r2SCAN+rVV10 run on CaPtIn2 (space group Cmcm), (170) surface finished: surface energy = 1.1 J m-2
r2SCAN run on Mg3MnNi8 (space group R3m), (01-12) surface finished: surface energy = 1.9 J m-2
r2SCAN+rVV10 run on Rh2Pt7 (space group C2/m), (11-2) surface finished: surface energy = 2.4 J m-2
r2SCAN run on HoSc₄Mg₅ (100) surface (space group #123) finished: surface energy = 1.1 J m-2